Simulation summary

Calculations on Sn2AlAgBa [I-4m2] with r²SCAN yield a shortest Ag–Sn distance of 2.82 angstrom, a shortest Al–Sn distance of 2.82 angstrom and a shortest Ba–Sn distance of 3.72 angstrom. Calculations on NiGaAlO4 [Imma] with r2SCAN+U yield a volume of 10 Å3/atom. Calculations on Sr3Al2 [Cmmm] with r²SCAN yield a C_abs/V of a small sphere in water (400–700 nm) of 37 μm²/μm³ and a C_abs/V of a small sphere in water (700–1350 nm) of 8.1 μm²/μm³. Calculations on Ru6Ta5Ge [Immm] with r²SCAN yield a 5d orbital population per Ta atom (occupied states) of 3.8, a DOS-weighted average of E − EF over occupied Ta 5d states of -3.14 eV, a 4d orbital population per Ru atom (occupied states) of 7.3, a DOS-weighted average of E − EF over occupied Ru 4d states of -3.06 eV, a 4s orbital population per Ge atom (occupied states) of 1.3 and a DOS-weighted average of E − EF over occupied Ge 4s states of -10.00 eV. With r²SCAN, we obtain for PtRhMg4Ge2 [P-6m2] an imaginary dielectric function ε2 (interband only) at 3 eV of 10 and an imaginary dielectric function ε2 (interband only) at 5 eV of 8.4. With r²SCAN, we obtain for Sr2ZnRhO6 [R-3] a net spin moment of 0.0 μB/atom. With r²SCAN, we obtain for Ti2Pt3Zn [C2/m] an E_f of -0.9 eV per atom. Calculations on Al4IrYGe2 [R-3m] with r²SCAN yield an E_f of -0.7 eV per atom. With r2SCAN+rVV10, we obtain for CsYI4 [C2/c] a me* (DOS) of 3.8 m_0, an effective DOS Nc (T = 300 K) of 1.9e+20 per cm³, an energy offset of the second conduction band from the first of 0.00 eV, an effective mass of holes of 2.1 m_0, a density-of-states mass md* for holes of 3.6 m_0 and an effective density of states in the valence band at room temperature of 1.7e+20 per cm³. Calculations on Pt2Pd5Ta [Pbam] with r²SCAN yield a mean atoms-in-molecules (AIM) basin volume for Ta of 12.1 Å^3, a mean atoms-in-molecules (AIM) basin volume for Pd of 14.9 Å^3 and a mean atoms-in-molecules (AIM) basin volume for Pt of 17.5 Å^3. With r2SCAN+U+rVV10 shifted to the HSE06 gap, we obtain for PaMnI6 [C2/m] a static refractive index n(0) of 2.06, a high-frequency dielectric constant of 4.23, a refractive index at a wavelength of 589 nm of 2.12, a static electronic birefringence of 0.080, a Δn at 589 nm of 0.096 and an Abbe number Vd of 22. With r²SCAN, we obtain for ScPd9Ag2 [P4/mmm] an imaginary dielectric function ε2 (interband only) at 0.5 eV of 112, an imaginary dielectric function ε2 (interband only) at 0.75 eV of 63, an imaginary dielectric function ε2 (interband only) at 1 eV of 35, an imaginary dielectric function ε2 (interband only) at 1.25 eV of 30, an imaginary dielectric function ε2 (interband only) at 1.5 eV of 27 and an imaginary dielectric function ε2 (interband only) at 2 eV of 17.